Crystal	Space group	Theory	Result
Sr2InGa7	P-4m2, No. 115	DFT (r2SCAN)	mean Bader charge on strontium atoms 1.39 e; mean Bader charge on indium atoms -0.12 e; mean Bader charge on gallium atoms -0.38 e
marcasite-type FeSe2	Pnnm, No. 58	DFT (r2SCAN)	Fe 3d electron count per atom (filled states) 6.9; occupied Fe 3d band centre relative to the VBM -1.40 eV; Se 4p electron count per atom (filled states) 4.3; occupied Se 4p band centre relative to the VBM -4.21 eV